DFT results

At the rev-vdW-DF2 level, CH₂CHNCH₂ adspecies on the Al termination of Ni₂Al₃(101̄1) (remark: this method missed its lab check) shows an adsorption energy ΔE_ads (exothermic negative) of -3.23 eV and a ΔE_form with CH₄, NH₃ and H₂ gases as the energy reference of 1.78 eV.
According to RPBE//rev-vdW-DF2, Sc(Me-amd)3 adsorbed on Al/Sc-terminated Al3Sc(111) precovered with 10.3 Sc per nm² (2.03 nm² cell, Me-amd: N,N'-dimethylacetamidinate) (remark: the same calculation in rev-vdW-DF2 missed its lab check on clean surfaces; the surface itself rearranges) has an adsorption energy ΔE_ads (exothermic negative) of -2.38 eV and an adsorption energy difference from the bare surface (positive if weaker) of -2.62 eV.
At the rev-vdW-DF2 level, PH3 adsorbed on bare TaC(100) (coverage 0.78 per nm², intact) (remark: the same calculation in r2SCAN+rVV10 missed its lab check) shows an adsorbate binding energy Eb (more negative = stronger binding) of -0.96 eV.
According to RPBE-D3//r²SCAN+rVV10, SiMe3(NMe2) adsorbed on hydroxylated monoclinic ZrO2(001), with 7.5 bridging OH per nm² (intact molecule, surface coverage 0.93 nm^-2) (remark: not checked against measurements) has an adsorbate binding energy Eb (more negative = stronger binding) of -0.91 eV.
According to RPBE-D3//r²SCAN+rVV10, Si(OEt)4 adsorbed on Si0.5Ge0.5(100), with OH on each dimer's Si and H on its Ge, on alternate sides of the row (intact molecule, surface coverage 0.82 nm^-2) (remark: not checked against measurements; one random arrangement of the alloy) has an adsorbate binding energy Eb (more negative = stronger binding) of -0.95 eV.
At the HSE06-D3//r²SCAN+rVV10 level, N2 adsorbed on bare bixbyite In2O3(111) (coverage 0.56 per nm², intact) shows an adsorbate binding energy Eb (more negative = stronger binding) of -0.23 eV.
According to ωB97M-V//r²SCAN+rVV10, WF₆ adsorbed on fluorinated bixbyite Y₂O₃(111) with 9.3 F per nm² (intact molecule, surface coverage 0.52 nm^-2) (remark: not checked against measurements; one of several forms of this termination) has an adsorbate binding energy Eb (more negative = stronger binding) of -2.50 eV.
According to RPBE//rev-vdW-DF2, NiCl₂* on Ni/Si-terminated NiSi(111) with Si* preadsorbed at 2.6 nm⁻² (1.16 nm² of surface per periodic cell) (remark: the same calculation in rev-vdW-DF2 missed its lab check on clean surfaces; it may split as it lands) has an adsorption energy ΔE_ads (exothermic negative) of -2.42 eV and an adsorption energy difference from the bare surface (positive if weaker) of 0.53 eV.
According to optB88-vdW//rev-vdW-DF2, PF₃ on P-precovered Rh(111) (6.0 P/nm²) (1.01 nm² of surface per periodic cell) (remark: the same calculation in rev-vdW-DF2 missed its lab check on clean surfaces) has an adsorption energy ΔE_ads (exothermic negative) of -1.61 eV and an adsorption energy difference from the bare surface (positive if weaker) of 0.20 eV.
At the optB88-vdW//rev-vdW-DF2 level, Al(CH3CH(CH2)CH3)3 adsorbed on Al-terminated RuAl(100) precovered with 13.6 O per nm² (1.61 nm² of surface per periodic cell) (remark: the same calculation in rev-vdW-DF2 missed its lab check on clean surfaces; the surface itself rearranges; the layer rearranges into a lower form than its reference; an adsorbed state may be short-lived; the search may have missed a lower arrangement of the layer; may include a further rebuilding of the surface) shows an adsorption energy ΔE_ads (exothermic negative) of -1.86 eV.
According to optB88-vdW//rev-vdW-DF2, Si2H6 adsorbed on Si-terminated IrSi(011) (axes b < a < c) precovered with 2.5 CH2CHCH2 per nm² (1.57 nm² of surface per periodic cell) (remark: the same calculation in rev-vdW-DF2 missed its lab check on clean surfaces; it may split as it lands) has an adsorption energy ΔE_ads (exothermic negative) of -0.47 eV.
According to r²SCAN+rVV10//rev-vdW-DF2, SiH₃Cl* on NbSi₂(101̄2) (Si-terminated) with 16.9 Nb per nm² pre-adsorbed (1.53 nm² of surface per periodic cell) (remark: the same calculation in rev-vdW-DF2 missed its lab check on clean surfaces; an adsorbed state may be short-lived; it may split as it lands; the layer has a lower arrangement that the search missed; the layer is metastable) has an adsorption energy ΔE_ads (exothermic negative) of -2.76 eV.
According to RPBE//rev-vdW-DF2, CO adsorbed on Al-terminated γ-TiAl(110) precovered with 17.5 Al per nm² (1.37 nm² of surface per periodic cell) (remark: the same calculation in rev-vdW-DF2 missed its lab check on clean surfaces) has an adsorption energy ΔE_ads (exothermic negative) of 0.09 eV and an adsorption energy difference from the bare surface (positive if weaker) of 0.99 eV.
At the optB88-vdW//rev-vdW-DF2 level, NH3 adsorbed on Ir(111) precovered with 1.9 (Cp) per nm² (1.61 nm² cell) (remark: the same calculation in rev-vdW-DF2 missed its lab check on clean surfaces; the layer has a lower arrangement that the search missed) shows an adsorption energy ΔE_ads (exothermic negative) of -0.95 eV.
At the rev-vdW-DF2 level, HF adsorbate on the Si-terminated (011) surface of PtSi (axis setting b < a < c) precovered with 5.7 F atoms per nm² (1.58 nm² of surface per periodic cell) (remark: this method missed its lab check on clean surfaces; the surface itself rearranges; the layer rearranges into a lower form than its reference) shows an adsorption energy ΔE_ads (exothermic negative) of -0.29 eV and an adsorption energy difference from the bare surface (positive if weaker) of -0.06 eV.
At the r²SCAN+rVV10//rev-vdW-DF2 level, Si₂Cl₆ on Si-terminated CoSi₂(111) pre-covered with 3.4 Cp nm⁻² (1.49 nm² of surface per periodic cell) (remark: the same calculation in rev-vdW-DF2 missed its lab check on clean surfaces; the search may have missed a lower arrangement of the layer) shows an adsorption energy ΔE_ads (exothermic negative) of -0.62 eV.
At the r²SCAN+rVV10 level, Mo(CO)₆ adsorbate on a clean GaAs(110) substrate (intact molecule, surface coverage 0.74 nm^-2) (remark: this method missed its lab check) shows an adsorbate binding energy Eb (more negative = stronger binding) of -0.57 eV.
According to r²SCAN+rVV10, clean beta-phase Si₃N₄(0001) substrate after MoF₆ adsorption (intact molecule, surface coverage 0.67 nm^-2) (remark: not checked against measurements; partly dissociated, with a bond stretched by over 18%; the gap nearly closes, so it's sensitive to the cell and method; the surface is metastable, as it has a lower form; at best metastable, as a reacted form is lower in r2SCAN+rVV10) has an adsorbate binding energy Eb (more negative = stronger binding) of -1.80 eV.
According to optB88-vdW//rev-vdW-DF2, Ru(Me-amd)2(CO)2 adsorbed on Ru(0001) precovered with 1.9 Me-amd per nm² (1.59 nm² cell, Me-amd: N,N'-dimethylacetamidinate) (remark: the same calculation in rev-vdW-DF2 missed its lab check on clean surfaces) has an adsorption energy ΔE_ads (exothermic negative) of -3.60 eV and an adsorption energy difference from the bare surface (positive if weaker) of 1.01 eV.
According to optB88-vdW//rev-vdW-DF2, Si₂Cl₆ on δ-Ni₂Si(100) in the b < a < c setting, Ni-terminated, precovered with Si (13.4 nm⁻²) (1.05 nm² of surface per periodic cell) (remark: the same calculation in rev-vdW-DF2 missed its lab check on clean surfaces) has an adsorption energy ΔE_ads (exothermic negative) of -0.76 eV.
At the RPBE//rev-vdW-DF2 level, AlCl₃ adsorbed on the Cl-precovered (6.6 nm⁻²), Al/Co-terminated CoAl(110) surface (0.91 nm² of surface per periodic cell) (remark: the same calculation in rev-vdW-DF2 missed its lab check on clean surfaces; the layer rearranges into a higher form than its reference, and a lower one may exist; an adsorbed state may be short-lived) shows an adsorption energy ΔE_ads (exothermic negative) of 0.52 eV.
According to RPBE//rev-vdW-DF2, SiHCl₃ adsorbed at 4.0 N(CH₃)₂ nm⁻² precoverage on the Si-terminated tetragonal WSi₂(112) surface (1.24 nm² of surface per periodic cell) (remark: the same calculation in rev-vdW-DF2 missed its lab check on clean surfaces) has an adsorption energy ΔE_ads (exothermic negative) of 0.20 eV and an adsorption energy difference from the bare surface (positive if weaker) of -0.02 eV.
At the rev-vdW-DF2//r²SCAN+rVV10 level, octafluorocyclobutane adsorbed on hydroxylated monoclinic HfO2(001), with 7.6 bridging OH per nm² (intact molecule, surface coverage 0.95 nm^-2) (remark: not checked against measurements) shows an adsorbate binding energy Eb (more negative = stronger binding) of -0.32 eV.
According to RPBE-D3//r²SCAN+rVV10, GeH4 adsorbed on fluorinated rutile TiO2(110), with 5.2 terminal F and 5.2 bridging F per nm² (coverage 0.87 per nm², intact) (remark: not checked against measurements; depends on the slab's thickness; the surface is metastable, as it has a lower form; at best metastable, as a reacted form is lower in r2SCAN+rVV10) has an adsorbate binding energy Eb (more negative = stronger binding) of -0.20 eV.